{"compound": "rhombohedral LAO", "system": "substitutional Rh impurity at the Al site", "method": "r2SCAN", "remark": "this charge state isn't settled", "Bader charge of the Rh atom (defect charge +4) [e]": 1.85, "Bader charge of the Rh atom (defect charge +3) [e]": 1.88, "Bader charge of the Rh atom (defect charge +2) [e]": 1.82, "Bader charge of the Rh atom (defect charge +1) [e]": 1.63, "Bader charge of the Rh atom (defect charge 0) [e]": 1.37, "Bader charge of the Rh atom (defect charge -1) [e]": 1.05}
{"compound": "alpha-tellurium dioxide", "space_group": "No. 92", "system": "substitutional Rh impurity at the Te site", "method": "r2SCAN", "Bader charge of the Rh atom (defect charge -5) [e]": 0.65}
{"compound": "ordered Ga0.5Al0.5Sb", "space_group": "No. 115", "system": "substitutional Rh impurity at the Ga site, ordered alloy", "method": "r2SCAN+rVV10", "remark": "this charge state isn't settled", "Bader charge of the Rh atom (defect charge 0) [e]": -0.44, "Bader charge of the Rh atom (defect charge -1) [e]": -0.47}